[r2SCAN+rVV10] a-Si₃N₄ surface model with 4.3 NH₂ sites and 4.3 NH sites per nm², etch step (*N)SiF3 + HF(g) + HF(g) → *NH + HF(g) + SiF4(g) (HF breaking the last Si-N back bond, with a second HF as the proton's relay; once the site has reacted with 2 HF; the site also has a dative bond to *NH2), reacting Si initially bonded to three F (1.61, 1.61, 1.63 Å) and two N (1.73, 2.15 Å), breaking the 1.73 Å bond, cell area 1.16 nm² (remark: one patch of a glass that a learned potential made; one site of one small amorphous model; the relay never takes the proton; the saddle covers only part of the step; the surface is metastable, as it has a lower form): zero-point energy correction to the barrier relative to the adsorbed reactant = -0.06 eV, ZPE correction to the transition-state energy relative to the separated reactants = 0.09 eV